Relaxed structures from a DFT study of these cases:
- C on O's site with added H near the interface of amorphous SiO2 on amorphous InGaZnO4 (model 2)
- C on O's site near the interface of amorphous SiO2 on amorphous InGaZnO4 (model 2)

They can include metastable forms and reference structures, such as a clean host or a free molecule. Learned potentials proposed many of the starting structures, and made any amorphous part.

A periodic cell (CGa20HIn20O149Si35Zn20, net moment 1 μB), relaxed in r2SCAN:
246
Lattice="11 0 0 0 11 0 0 0 26.7144" pbc="T T T"
O 6.988 1.455 0.149
In 8.399 5.793 0.089
In 10.991 9.041 0.059
O 3.525 9.051 0.138
Zn 9.02 1.167 0.236
O 7.245 3.957 0.53
Zn 10.725 3.52 0.61
O 6.706 6.918 0.727
O 6.804 9.495 0.9
Zn 5.902 0.183 0.988
O 9.741 10.554 0.995
Ga 2.55 10.514 1.09
Zn 2.664 7.559 1.226
O 9.727 7.82 1.28
Zn 2.356 2.55 1.715
O 3.965 6.242 1.668
O 4.229 0.053 1.78
O 9.539 2.415 1.788
O 1.441 9.175 1.797
O 1.02 4.068 2.004
O 1.62 0.847 2.128
O 9.077 5.337 2.081
Zn 10.707 6.568 2.335
In 8.493 9.246 2.271
Zn 10.558 0.732 2.444
In 7.897 3.454 2.588
In 5.723 6.674 2.576
O 3.552 3.334 2.927
O 1.494 6.83 2.919
In 2.847 5.243 3.17
O 6.604 2.016 3.356
O 7.471 7.664 3.439
Ga 4.569 10.277 3.456
O 6.755 5.089 3.634
Ga 1.632 8.586 3.62
O 8.934 10.839 3.555
O 3.541 8.768 3.676
O 6.37 10.218 3.749
In 0.058 3.608 3.785
Ga 8.492 5.999 3.828
Zn 4.822 2.421 4.003
Zn 1.919 0.802 4.198
O 0.187 1.64 4.242
O 9.151 4.087 4.393
O 4.447 6.282 4.388
O 10.073 6.774 4.376
O 3.847 0.65 4.458
Ga 7.353 0.702 4.452
O 0.912 10.019 4.584
O 1.565 4.627 5.04
Zn 6.885 8.716 5.096
Zn 10.075 0.145 5.152
Ga 5.725 5.181 5.328
Ga 3.728 7.743 5.424
O 1.8 7.795 5.513
O 4.556 3.67 5.577
O 8.627 1.396 5.667
O 5.008 9.062 5.95
Ga 2.766 3.603 6.116
In 0.231 6.315 6.059
O 6.685 6.798 6.088
O 8.271 9.607 6.137
O 6.157 0.989 6.223
O 2.432 1.778 6.345
In 9.064 3.305 6.448
O 7.025 4.268 6.394
Ga 1.077 9.484 6.421
In 4.25 0.143 6.497
O 10.976 10.974 6.906
O 9.523 5.358 7.033
O 4.067 6.662 6.97
Zn 6.151 2.725 7.237
Zn 7.846 0.422 7.303
O 10.993 3.067 7.297
Ga 7.745 5.849 7.295
O 2.662 9.895 7.254
Ga 0.894 1.466 7.407
O 10.837 8.357 7.431
Zn 5.606 7.807 7.45
Ga 9.008 8.851 7.604
O 2.768 4.122 7.894
O 1.187 6.18 7.974
O 8.04 2.314 8.14
Ga 3.042 6.009 8.302
O 8.219 7.406 8.426
O 4.398 0.624 8.583
Zn 0.668 4.34 8.655
O 8.304 10.12 8.821
Zn 3.263 2.482 8.907
O 5.367 3.06 8.959
O 7.106 5.282 9.011
O 1.589 1.359 9.124
Ga 0.686 7.783 9.087
O 5.395 8.705 9.062
In 3.553 9.727 9.144
O 2.566 7.781 9.517
O 4.166 5.791 9.787
Ga 8.502 2.654 9.87
Ga 5.604 4.62 9.898
Ga 8.62 6.033 9.859
O 10.438 6.673 9.951
Zn 9.741 10.522 10.088
O 9.835 1.422 10.167
O 0.27 9.317 10.214
In 7.004 8.915 10.316
In 5.214 1.354 10.424
Ga 0.533 2.017 10.521
C 0.949 3.917 10.573
O 9.062 4.307 10.577
O 3.712 2.756 10.852
H 10.766 6.5 10.891
O 3.423 10.633 11.023
O 7.226 2.063 11.119
Ga 3.736 7.104 11.111
O 8.004 7.139 11.23
O 6.003 10.594 11.314
Ga 2.604 4.011 11.592
O 8.624 9.753 11.624
O 5.939 4.765 11.715
In 1.526 10.098 11.703
O 5.356 7.87 11.851
Zn 10.428 4.476 11.988
O 0.783 1.033 12.085
O 2.742 8.313 12.239
O 3.043 5.75 12.27
O 10.832 6.381 12.43
In 7.489 0.377 12.526
In 9.582 8.082 12.456
Zn 6.94 3.396 12.618
In 4.395 9.688 12.702
In 6.71 6.394 12.767
Zn 1.508 7.032 13.102
O 2.57 3.453 13.382
O 0.326 8.998 13.356
O 6.169 1.919 13.562
O 8.069 4.699 13.59
O 10.347 3.46 13.708
In 1.006 2.075 13.838
O 2.411 10.523 13.781
O 8.902 0.706 13.901
O 8.18 7.489 13.944
O 5.635 10.521 14.143
In 3.489 5.069 14.243
O 5.304 6.226 14.412
Si 1.139 9.868 14.502
Si 9.149 4.075 14.65
Si 5.604 1.019 14.786
O 0.137 0.064 14.994
O 2.148 6.519 15.031
Si 9.502 10.972 15.17
O 4.13 1.507 15.255
O 8.992 9.454 15.336
Si 8.149 8.095 15.449
O 8.319 3.011 15.539
O 4.018 8.225 15.611
O 1.633 2.47 15.705
Si 5.296 7.236 15.711
O 9.819 5.073 15.766
O 6.575 8.185 15.829
O 1.456 8.948 15.783
Si 2.509 7.759 16.038
O 6.574 1.133 16.095
Si 3.149 2.419 16.138
O 3.885 3.983 16.146
O 9.16 0.728 16.548
Si 7.968 1.815 16.559
O 8.802 7.245 16.637
O 5.104 6.215 16.956
Si 9.383 5.831 17.137
Si 4.66 4.736 17.426
O 2.534 7.478 17.616
O 3.152 1.978 17.676
O 5.927 3.879 17.861
O 8.261 5.01 17.956
O 7.944 2.363 18.076
O 10.567 6.158 18.186
O 0.739 0.793 18.401
Si 7.392 3.794 18.556
O 3.641 4.821 18.648
Si 2.006 1.782 18.791
Si 2.574 7.912 19.179
O 1.386 3.195 19.268
O 9.859 9.778 19.253
O 2.989 9.452 19.425
Si 10.851 0.053 19.557
Si 10.861 6.55 19.74
O 1.134 7.536 19.784
O 2.885 1.08 19.96
O 3.652 7.042 19.991
Si 3.801 5.452 20.143
O 7.353 3.844 20.161
O 9.932 1.142 20.351
O 9.69 7.433 20.448
O 0.13 5.154 20.537
Si 2.56 10.597 20.506
Si 9.289 8.997 20.607
O 0.962 10.495 20.609
Si 1.262 3.994 20.672
O 5.262 5.25 20.723
O 2.661 4.741 21.03
O 7.698 9.058 20.965
Si 6.48 4.448 21.389
Si 9.395 0.6 21.793
O 0.998 2.862 21.793
O 9.825 9.989 21.833
O 7.772 0.55 21.886
O 3.199 10.472 21.954
Si 7.241 10.025 22.221
O 5.838 3.25 22.255
O 7.336 5.472 22.261
O 5.651 9.885 22.313
O 10.036 1.528 22.943
Si 4.394 10.608 23.012
Si 0.463 2.268 23.19
O 4.859 1.104 23.39
O 9.621 4.999 23.399
O 8.806 7.415 23.359
Si 8.259 5.888 23.522
Si 5.291 2.633 23.623
O 7.848 9.749 23.706
O 1.382 1.217 24.029
O 3.938 3.37 24.188
O 0.472 3.488 24.232
O 0.944 6.012 24.273
Si 8.872 8.677 24.378
O 3.87 9.905 24.356
Si 10.778 4.905 24.499
O 6.452 2.827 24.749
O 3.228 7.341 24.805
O 10.313 9.178 24.829
O 7.556 5.643 24.924
Si 2.056 6.379 25.393
O 5.59 8.347 25.44
Si 4.002 8.66 25.367
Si 1.205 1.267 25.658
Si 3.458 3.528 25.722
O 8.163 8.195 25.783
O 2.743 4.961 25.921
O 10.234 4.92 26.046
O 10.785 1.835 26.193
O 2.381 2.361 26.252
O 1.533 10.804 26.253
Si 6.37 2.916 26.373
Si 6.742 8.268 26.541
O 1.299 7.159 26.587
O 4.761 3.185 26.668

A periodic cell (CGa20HIn20O149Si35Zn20, charge -1), relaxed in r2SCAN:
246
Lattice="11 0 0 0 11 0 0 0 26.7144" pbc="T T T"
O 6.994 1.446 0.146
In 8.403 5.793 0.103
In 0 9.033 0.069
O 3.521 9.049 0.135
Zn 9.026 1.153 0.24
O 7.248 3.952 0.529
Zn 10.721 3.513 0.626
O 6.705 6.923 0.726
O 6.821 9.502 0.905
O 9.752 10.542 0.999
Zn 5.935 0.201 1.06
Ga 2.555 10.512 1.104
Zn 2.671 7.554 1.238
O 9.729 7.804 1.278
Zn 2.352 2.54 1.744
O 3.975 6.238 1.668
O 4.238 0.034 1.792
O 9.529 2.398 1.774
O 1.445 9.168 1.801
O 1.017 4.054 2.016
O 1.63 0.837 2.143
O 9.083 5.324 2.081
Zn 10.71 6.558 2.347
In 8.501 9.235 2.284
Zn 10.565 0.728 2.457
In 7.902 3.438 2.596
In 5.731 6.668 2.585
O 3.585 3.34 2.899
O 1.504 6.824 2.91
In 2.861 5.239 3.183
O 6.604 1.984 3.331
O 7.486 7.647 3.441
Ga 4.575 10.257 3.471
O 6.758 5.075 3.627
Ga 1.635 8.576 3.631
O 8.94 10.834 3.555
O 3.543 8.751 3.676
O 6.381 10.201 3.737
In 0.073 3.613 3.817
Ga 8.5 5.977 3.84
Zn 4.825 2.407 4.001
O 0.178 1.634 4.228
Zn 1.923 0.809 4.258
O 9.151 4.073 4.389
O 4.452 6.276 4.388
O 10.09 6.749 4.372
O 3.866 0.637 4.464
Ga 7.353 0.691 4.466
O 0.918 10.013 4.588
O 1.585 4.623 5.037
Zn 6.896 8.701 5.108
Zn 10.074 0.132 5.163
Ga 5.727 5.169 5.329
Ga 3.73 7.734 5.438
O 1.801 7.782 5.507
O 4.557 3.66 5.559
O 8.639 1.403 5.663
O 5.024 9.048 5.943
Ga 2.772 3.591 6.131
In 0.228 6.315 6.087
O 6.677 6.79 6.075
O 8.297 9.605 6.116
O 6.18 0.978 6.198
O 2.407 1.765 6.287
O 7.035 4.261 6.378
Ga 1.08 9.481 6.43
In 4.277 0.122 6.504
In 9.085 3.303 6.469
O 10.986 10.975 6.906
O 9.508 5.361 7.01
O 4.058 6.651 6.973
Zn 6.171 2.719 7.219
O 2.683 9.869 7.233
Zn 7.872 0.438 7.315
O 0.019 3.076 7.313
Ga 7.736 5.851 7.295
Ga 0.91 1.465 7.426
O 10.839 8.343 7.418
Zn 5.602 7.781 7.47
Ga 9.011 8.853 7.602
O 2.793 4.108 7.896
O 1.174 6.157 7.992
O 8.053 2.319 8.144
Ga 3.032 6 8.315
O 8.204 7.416 8.407
O 4.45 0.585 8.572
Zn 0.68 4.319 8.755
O 8.31 10.13 8.808
O 5.381 3.051 8.918
Zn 3.275 2.498 8.969
O 7.037 5.338 8.987
O 1.671 1.286 9.097
Ga 0.671 7.768 9.1
O 5.384 8.702 9.063
In 3.533 9.729 9.152
O 2.555 7.772 9.509
O 4.16 5.787 9.788
Ga 8.558 2.655 9.879
Ga 5.581 4.596 9.901
Ga 8.562 6.025 9.883
O 10.381 6.696 9.952
O 9.921 1.439 10.08
Zn 9.755 10.55 10.08
O 0.272 9.324 10.184
In 6.995 8.925 10.311
In 5.283 1.338 10.392
Ga 0.635 2.023 10.507
O 8.932 4.323 10.617
C 0.941 3.905 10.659
O 3.858 2.765 10.877
H 10.713 6.512 10.887
O 3.405 10.615 11.029
O 7.278 2.021 11.114
Ga 3.72 7.089 11.119
O 7.966 7.17 11.231
O 6 10.578 11.322
Ga 2.617 3.95 11.564
O 8.629 9.78 11.605
O 5.941 4.77 11.709
In 1.506 10.08 11.708
Zn 10.534 4.488 11.899
O 5.325 7.868 11.871
O 0.774 1.008 12.091
O 2.707 8.292 12.236
O 3.037 5.728 12.263
In 7.485 0.363 12.548
O 10.775 6.437 12.456
In 9.56 8.115 12.463
Zn 6.98 3.402 12.568
In 4.369 9.685 12.71
In 6.699 6.398 12.773
Zn 1.486 6.988 13.069
O 2.625 3.414 13.38
O 0.3 9.058 13.351
O 6.209 1.936 13.568
O 8.003 4.725 13.64
O 10.301 3.485 13.704
In 0.965 2.143 13.794
O 2.443 10.489 13.804
O 8.91 0.679 13.921
O 8.143 7.541 13.953
O 5.64 10.536 14.131
In 3.501 5.065 14.212
O 5.3 6.239 14.427
Si 1.141 9.877 14.505
Si 9.122 4.097 14.648
Si 5.617 1.034 14.776
O 0.155 0.07 15.032
O 2.147 6.497 15.024
O 4.145 1.521 15.247
Si 9.522 10.97 15.196
O 9 9.457 15.398
Si 8.124 8.115 15.467
O 8.317 3.029 15.564
O 3.996 8.229 15.622
O 1.621 2.476 15.678
Si 5.281 7.249 15.72
O 9.804 5.091 15.77
O 1.427 8.923 15.777
O 6.55 8.213 15.854
Si 2.487 7.742 16.022
O 6.58 1.128 16.096
Si 3.138 2.428 16.103
O 3.878 3.992 16.141
O 9.17 0.742 16.567
Si 7.97 1.818 16.561
O 8.749 7.239 16.656
O 5.094 6.226 16.969
Si 9.366 5.837 17.138
Si 4.656 4.738 17.414
O 3.137 1.981 17.646
O 2.509 7.46 17.608
O 5.929 3.889 17.849
O 8.276 5.002 17.987
O 7.929 2.352 18.088
O 10.559 6.179 18.18
O 0.734 0.793 18.392
Si 7.386 3.789 18.556
O 3.65 4.807 18.653
Si 2.005 1.782 18.767
Si 2.566 7.904 19.162
O 1.384 3.19 19.264
O 9.859 9.778 19.254
O 2.983 9.446 19.407
Si 10.852 0.056 19.549
Si 10.858 6.551 19.734
O 1.133 7.533 19.792
O 2.89 1.076 19.933
O 3.65 7.041 19.977
Si 3.8 5.452 20.139
O 7.33 3.837 20.163
O 9.934 1.143 20.35
O 0.124 5.15 20.526
O 9.692 7.433 20.454
Si 2.564 10.596 20.485
Si 9.294 8.997 20.608
O 0.966 10.5 20.602
Si 1.26 3.993 20.665
O 5.253 5.262 20.748
O 2.655 4.746 21.026
O 7.703 9.06 20.969
Si 6.471 4.445 21.394
Si 9.401 0.601 21.792
O 1.001 2.863 21.792
O 9.832 9.99 21.833
O 7.778 0.55 21.888
O 3.214 10.472 21.93
Si 7.25 10.025 22.226
O 5.829 3.245 22.258
O 7.34 5.457 22.27
O 5.66 9.883 22.321
O 10.043 1.527 22.942
Si 4.393 10.602 23.006
Si 0.471 2.267 23.19
O 4.854 1.097 23.391
O 9.631 5.002 23.404
O 8.801 7.413 23.36
Si 8.264 5.882 23.528
Si 5.288 2.626 23.629
O 7.862 9.752 23.709
O 1.387 1.214 24.03
O 3.938 3.363 24.194
O 0.479 3.486 24.23
O 0.955 6.007 24.279
O 3.857 9.889 24.34
Si 8.878 8.671 24.383
Si 10.786 4.902 24.507
O 6.455 2.818 24.749
O 3.244 7.329 24.81
O 10.323 9.161 24.832
O 7.566 5.638 24.932
Si 2.068 6.373 25.4
O 5.596 8.364 25.443
Si 4.005 8.658 25.369
Si 1.21 1.262 25.662
Si 3.462 3.519 25.732
O 8.164 8.196 25.784
O 2.751 4.954 25.928
O 10.239 4.913 26.051
O 10.788 1.831 26.188
O 2.383 2.355 26.253
O 1.54 10.802 26.258
Si 6.377 2.907 26.376
Si 6.746 8.277 26.549
O 1.309 7.155 26.588
O 4.769 3.174 26.668

A periodic cell (CGa20HIn20O149Si35Zn20, charge -1), relaxed in r2SCAN:
246
Lattice="11 0 0 0 11 0 0 0 26.7144" pbc="T T T"
O 6.988 1.45 0.149
In 8.402 5.792 0.1
In 0 9.038 0.071
O 3.526 9.053 0.143
Zn 9.025 1.159 0.237
O 7.247 3.957 0.532
Zn 10.721 3.519 0.634
O 6.707 6.923 0.727
O 6.819 9.503 0.904
O 9.752 10.548 0.993
Zn 5.928 0.198 1.055
Ga 2.554 10.519 1.105
Zn 2.67 7.563 1.244
O 9.734 7.812 1.287
Zn 2.346 2.549 1.748
O 3.971 6.242 1.674
O 4.234 0.04 1.799
O 9.526 2.401 1.773
O 1.444 9.177 1.806
O 1.009 4.06 2.034
O 1.625 0.843 2.144
O 9.08 5.33 2.082
In 8.502 9.243 2.28
Zn 10.709 6.557 2.352
Zn 10.559 0.738 2.458
In 7.903 3.443 2.596
In 5.729 6.67 2.584
O 3.577 3.344 2.91
O 1.501 6.831 2.913
In 2.854 5.246 3.189
O 6.604 1.996 3.342
O 7.481 7.652 3.436
Ga 4.571 10.261 3.478
O 8.937 10.85 3.541
O 6.757 5.08 3.628
Ga 1.628 8.579 3.636
O 3.537 8.755 3.682
O 6.378 10.211 3.736
In 0.08 3.615 3.847
Ga 8.498 5.987 3.838
Zn 4.822 2.407 4.003
Zn 1.919 0.798 4.244
O 0.179 1.631 4.241
O 9.148 4.078 4.389
O 4.447 6.278 4.395
O 10.087 6.748 4.384
O 3.859 0.64 4.471
Ga 7.355 0.694 4.463
O 0.911 10.01 4.6
O 1.592 4.633 5.044
Zn 6.894 8.704 5.099
Zn 10.062 0.112 5.165
Ga 5.73 5.173 5.324
Ga 3.727 7.739 5.441
O 1.799 7.781 5.52
O 4.565 3.662 5.566
O 8.635 1.401 5.665
O 5.021 9.059 5.935
Ga 2.783 3.603 6.119
In 0.202 6.359 6.131
O 6.667 6.787 6.074
O 8.324 9.602 6.062
O 6.173 0.991 6.221
O 2.43 1.775 6.31
O 7.022 4.267 6.388
Ga 1.077 9.47 6.447
In 4.273 0.131 6.516
In 9.055 3.318 6.456
O 10.983 10.968 6.915
O 9.5 5.369 7.033
O 4.042 6.68 6.993
O 0.01 3.061 7.231
O 2.677 9.886 7.244
Zn 7.868 0.462 7.313
Zn 6.157 2.732 7.255
Ga 7.725 5.859 7.309
Ga 0.911 1.456 7.4
O 10.832 8.324 7.406
Zn 5.607 7.801 7.46
Ga 9.015 8.862 7.565
O 2.784 4.139 7.887
O 8.046 2.35 8.142
O 1.131 6.156 8.068
Ga 3.02 6.055 8.351
O 8.162 7.453 8.379
O 4.398 0.618 8.589
Zn 0.781 4.227 8.596
O 8.341 10.165 8.755
Zn 3.317 2.497 8.932
O 5.374 3.072 8.967
O 7.135 5.293 9.013
O 5.395 8.741 9.043
O 1.598 1.469 9.109
Ga 0.623 7.78 9.19
In 3.521 9.711 9.157
O 2.562 7.743 9.528
O 4.183 5.784 9.8
Ga 8.507 2.718 9.879
Ga 5.64 4.636 9.91
Ga 8.681 6.08 9.867
O 0.457 9.536 9.996
Zn 9.81 10.575 10.006
O 9.863 1.493 10.128
O 10.312 6.996 10.201
In 7.036 8.919 10.269
In 5.243 1.313 10.447
Ga 0.53 2.161 10.496
C 0.982 4.052 10.634
O 9.062 4.354 10.585
H 0.558 5.067 10.599
O 3.753 2.684 10.882
O 3.459 10.613 11.031
O 7.254 2.054 11.113
Ga 3.707 7.094 11.136
O 7.871 7.129 11.183
O 6.049 10.558 11.318
O 8.717 9.724 11.499
Ga 2.669 3.97 11.585
O 5.936 4.736 11.738
In 1.517 10.178 11.679
O 5.293 7.857 11.88
O 0.843 1.155 12.028
Zn 10.413 4.545 12.081
In 9.665 7.927 12.223
O 2.669 8.298 12.248
O 3.052 5.726 12.277
In 7.584 0.333 12.456
Zn 6.939 3.369 12.648
In 4.37 9.649 12.719
In 6.697 6.4 12.769
O 10.759 6.288 12.878
Zn 1.483 6.975 13.1
O 0.259 9.122 13.23
O 2.615 3.421 13.382
O 6.21 1.837 13.54
O 8.062 4.68 13.632
O 10.302 3.355 13.725
In 1.022 2.076 13.849
O 8.165 7.57 13.84
O 2.386 10.565 13.755
O 8.882 0.623 13.929
In 3.511 5.049 14.237
O 5.577 10.461 14.173
O 5.316 6.205 14.426
Si 1.103 9.865 14.427
Si 9.144 4.019 14.67
Si 5.615 0.965 14.77
O 0.144 0.057 15.017
O 2.192 6.46 15.066
O 4.16 1.516 15.245
Si 9.512 10.921 15.199
Si 8.166 8.06 15.377
O 9.045 9.401 15.432
O 8.263 2.983 15.556
O 4.026 8.229 15.592
O 1.66 2.474 15.718
Si 5.308 7.242 15.7
O 1.433 8.888 15.666
O 9.871 4.944 15.815
O 6.595 8.177 15.801
Si 2.516 7.748 16.001
O 6.57 1.065 16.096
Si 3.18 2.416 16.132
O 3.915 3.978 16.152
O 8.761 7.12 16.535
O 9.166 0.714 16.562
Si 7.949 1.771 16.563
O 5.103 6.238 16.965
Si 9.403 5.775 17.121
Si 4.679 4.75 17.417
O 2.523 7.538 17.596
O 3.182 1.971 17.676
O 5.951 3.906 17.861
O 8.326 4.959 18.011
O 7.909 2.314 18.088
O 10.569 6.201 18.165
O 0.759 0.802 18.404
Si 7.405 3.764 18.564
O 3.66 4.822 18.646
Si 2.03 1.791 18.783
Si 2.581 7.932 19.16
O 1.406 3.203 19.264
O 9.875 9.792 19.257
O 2.998 9.47 19.43
Si 10.866 0.068 19.555
Si 10.87 6.566 19.719
O 1.148 7.546 19.782
O 2.898 1.096 19.969
O 3.666 7.058 19.962
Si 3.814 5.469 20.13
O 7.338 3.813 20.172
O 9.943 1.155 20.351
O 9.707 7.446 20.45
O 0.137 5.165 20.513
Si 2.57 10.612 20.509
Si 9.305 9.009 20.608
O 0.973 10.515 20.618
Si 1.274 4.011 20.661
O 5.269 5.27 20.733
O 2.668 4.768 21.022
O 7.713 9.072 20.969
Si 6.477 4.445 21.389
Si 9.41 0.612 21.793
O 1.011 2.886 21.794
O 9.838 10.001 21.836
O 7.787 0.562 21.895
O 3.214 10.478 21.956
Si 7.259 10.035 22.228
O 5.821 3.26 22.263
O 7.349 5.457 22.265
O 5.668 9.895 22.325
O 10.054 1.541 22.94
Si 4.403 10.611 23.018
Si 0.481 2.282 23.189
O 4.861 1.108 23.399
O 9.635 5.005 23.408
O 8.803 7.415 23.359
Si 8.267 5.884 23.525
Si 5.287 2.638 23.634
O 7.868 9.756 23.711
O 1.395 1.226 24.032
O 3.935 3.372 24.2
O 0.488 3.496 24.236
O 0.954 6.018 24.284
Si 8.882 8.673 24.383
O 3.874 9.902 24.357
Si 10.789 4.909 24.511
O 6.454 2.83 24.754
O 3.241 7.34 24.812
O 10.327 9.161 24.834
O 7.566 5.64 24.928
Si 2.067 6.383 25.403
O 5.598 8.358 25.446
Si 4.009 8.664 25.375
Si 1.211 1.272 25.663
Si 3.46 3.529 25.738
O 8.168 8.196 25.786
O 2.751 4.965 25.933
O 10.242 4.918 26.056
O 10.789 1.839 26.189
O 2.381 2.366 26.261
O 1.544 10.811 26.259
Si 6.374 2.913 26.38
Si 6.749 8.277 26.549
O 1.31 7.164 26.594
O 4.766 3.182 26.674

A periodic cell (CGa20HIn20O149Si35Zn20, charge -1), relaxed in r2SCAN:
246
Lattice="11 0 0 0 11 0 0 0 26.7144" pbc="T T T"
O 6.992 1.455 0.144
In 8.405 5.804 0.111
O 3.507 9.035 0.139
In 10.989 9.027 0.064
Zn 9.026 1.151 0.236
O 7.244 3.963 0.544
Zn 10.718 3.513 0.636
O 6.693 6.923 0.73
O 6.805 9.504 0.9
Zn 5.925 0.208 1.047
O 9.745 10.535 0.993
Ga 2.545 10.504 1.101
Zn 2.655 7.544 1.24
O 9.716 7.792 1.271
Zn 2.351 2.533 1.747
O 3.958 6.225 1.676
O 4.232 0.024 1.785
O 9.524 2.391 1.776
O 1.432 9.162 1.803
O 1.013 4.042 2.034
O 1.628 0.83 2.142
O 9.081 5.319 2.089
In 8.486 9.229 2.274
Zn 10.697 6.556 2.357
Zn 10.561 0.721 2.451
In 7.898 3.427 2.597
In 5.716 6.653 2.585
O 3.583 3.329 2.909
O 1.489 6.818 2.912
In 2.841 5.226 3.188
O 6.598 1.973 3.332
O 7.473 7.634 3.434
Ga 4.568 10.236 3.457
O 8.933 10.822 3.545
O 6.749 5.06 3.627
Ga 1.627 8.568 3.635
O 3.536 8.732 3.678
O 6.373 10.184 3.732
In 0.071 3.599 3.843
Ga 8.489 5.97 3.839
Zn 4.816 2.382 4.006
O 0.17 1.614 4.224
Zn 1.918 0.794 4.263
O 9.142 4.067 4.396
O 4.438 6.252 4.401
O 10.07 6.743 4.393
O 3.864 0.61 4.463
Ga 7.35 0.671 4.456
O 0.916 9.997 4.604
O 1.585 4.619 5.042
Zn 6.891 8.686 5.099
Zn 10.069 0.106 5.157
Ga 5.724 5.145 5.322
Ga 3.714 7.707 5.449
O 1.791 7.761 5.513
O 4.563 3.633 5.579
O 8.633 1.384 5.655
O 5.021 9.016 5.938
Ga 2.766 3.585 6.133
In 0.205 6.34 6.12
O 6.664 6.765 6.066
O 8.297 9.593 6.09
O 6.175 0.962 6.193
O 2.407 1.754 6.269
O 7.028 4.25 6.392
In 4.282 0.076 6.497
In 9.052 3.287 6.461
Ga 1.069 9.453 6.455
O 10.978 10.954 6.908
O 4.017 6.641 7.006
O 9.511 5.342 7.056
Zn 6.149 2.697 7.203
O 0.001 3.042 7.238
O 2.686 9.832 7.233
Zn 7.875 0.433 7.304
Ga 7.745 5.859 7.285
Ga 0.91 1.444 7.404
O 10.826 8.312 7.419
Zn 5.592 7.755 7.459
Ga 9.022 8.857 7.582
O 2.761 4.105 7.898
O 1.101 6.146 8.058
O 8.044 2.31 8.157
Ga 2.98 5.995 8.354
O 8.162 7.442 8.387
O 4.483 0.511 8.559
Zn 0.569 4.279 8.672
O 8.343 10.15 8.783
Zn 3.297 2.481 8.937
O 5.34 3.037 8.92
O 7.114 5.312 8.984
O 1.715 1.298 9.051
O 5.376 8.638 9.069
In 3.514 9.653 9.149
Ga 0.597 7.723 9.218
O 2.545 7.673 9.557
Ga 5.652 4.625 9.788
O 4.147 5.698 9.815
Ga 8.639 2.644 9.875
Ga 8.662 6.038 9.882
O 0.431 9.465 10.046
Zn 9.817 10.568 10.043
O 10.03 1.468 10.061
O 10.256 6.978 10.234
In 7.048 8.868 10.235
In 5.391 1.238 10.315
Ga 0.76 2.057 10.493
C 0.963 3.954 10.584
H 1.987 4.331 10.649
O 8.993 4.321 10.595
O 3.771 2.418 10.895
O 3.437 10.477 11.033
O 7.34 1.964 11.082
Ga 3.651 7.04 11.16
O 7.792 7.047 11.204
O 6.049 10.488 11.288
O 8.698 9.682 11.518
O 5.71 4.526 11.718
In 1.518 10.073 11.719
Zn 10.702 4.768 11.801
Ga 3.775 3.888 11.9
O 5.248 7.792 11.921
O 0.896 1.054 12.065
In 9.585 7.913 12.25
O 3.181 5.623 12.318
O 2.632 8.195 12.289
In 7.509 0.244 12.527
Zn 7.096 3.316 12.551
In 4.369 9.613 12.736
In 6.626 6.351 12.808
O 10.69 6.324 12.937
Zn 1.335 7.139 13.241
O 0.301 9.066 13.351
O 6.165 1.904 13.494
O 3.035 3.353 13.511
O 10.344 3.51 13.639
O 8.002 4.729 13.55
In 1.082 2.311 13.656
O 8.924 0.716 13.84
O 2.486 10.458 13.783
O 8.087 7.591 13.866
O 5.67 10.513 14.111
In 3.385 5.187 14.385
O 5.285 6.233 14.491
Si 1.152 9.913 14.491
Si 9.168 4.129 14.567
Si 5.631 1.024 14.744
O 0.172 0.114 14.974
Si 9.542 0.014 15.124
O 2.078 6.581 15.154
O 4.171 1.475 15.29
O 8.97 9.52 15.337
Si 8.146 8.146 15.382
O 8.306 3.067 15.453
O 1.652 2.576 15.574
O 9.814 5.078 15.746
O 4.02 8.248 15.663
Si 5.306 7.263 15.771
O 1.457 9.023 15.811
O 6.588 8.201 15.875
O 6.62 1.156 16.04
Si 3.152 2.442 16.061
Si 2.5 7.843 16.105
O 3.891 4.004 16.186
O 9.208 0.81 16.488
Si 8.002 1.877 16.486
O 8.844 7.284 16.548
O 5.087 6.247 17.023
Si 9.375 5.87 17.086
Si 4.65 4.754 17.461
O 3.057 1.978 17.599
O 2.531 7.554 17.681
O 5.911 3.896 17.901
O 8.227 5.089 17.925
O 7.977 2.433 18.009
O 10.544 6.185 18.172
O 0.69 0.8 18.399
Si 7.405 3.84 18.528
Si 1.962 1.795 18.749
O 3.619 4.832 18.679
O 1.348 3.204 19.254
Si 2.555 7.93 19.251
O 9.849 9.778 19.268
O 2.983 9.462 19.519
Si 10.82 0.069 19.566
Si 10.831 6.555 19.729
O 1.102 7.546 19.821
O 2.867 1.109 19.912
O 7.371 3.878 20.142
O 3.618 7.037 20.06
Si 3.776 5.443 20.178
O 9.882 1.144 20.359
O 9.656 7.429 20.447
O 0.102 5.156 20.524
Si 2.54 10.656 20.53
Si 9.266 8.994 20.612
O 0.941 10.553 20.634
Si 1.227 3.989 20.664
O 5.237 5.227 20.758
O 2.628 4.722 21.049
O 7.673 9.06 20.968
Si 6.486 4.438 21.382
Si 9.366 0.595 21.804
O 0.955 2.85 21.781
O 9.801 9.985 21.841
O 7.743 0.545 21.903
O 3.184 10.594 21.981
O 5.871 3.219 22.247
Si 7.213 10.019 22.228
O 7.326 5.461 22.276
O 5.621 9.882 22.315
O 10.014 1.517 22.955
Si 4.387 10.629 23.035
Si 0.444 2.259 23.188
O 9.616 4.998 23.409
O 8.793 7.412 23.36
O 4.906 1.095 23.452
Si 8.253 5.883 23.533
Si 5.324 2.637 23.634
O 7.824 9.738 23.71
O 1.369 1.21 24.025
O 3.963 3.373 24.182
O 0.465 3.481 24.226
O 0.942 6.001 24.277
Si 8.858 8.672 24.381
O 3.844 9.893 24.353
Si 10.774 4.896 24.509
O 6.483 2.856 24.755
O 3.228 7.33 24.802
O 10.301 9.171 24.831
O 7.561 5.647 24.941
Si 2.057 6.368 25.393
O 5.581 8.356 25.443
Si 3.991 8.654 25.37
Si 1.207 1.262 25.658
Si 3.467 3.517 25.718
O 8.151 8.196 25.786
O 2.748 4.95 25.914
O 10.233 4.907 26.055
O 10.791 1.833 26.195
O 2.389 2.351 26.238
O 1.534 10.799 26.254
Si 6.382 2.921 26.38
Si 6.731 8.274 26.548
O 1.299 7.148 26.585
O 4.77 3.176 26.661
